Calculated properties

With r2SCAN meta-GGA, we obtain for HfAg2Zn3 (space group P6/mmm, hexagonal) an absorption of a small sphere in water (400 to 700 nm) of 20 μm²/μm³ and an absorption of a small sphere in water (700 to 1350 nm) of 5.2 μm²/μm³.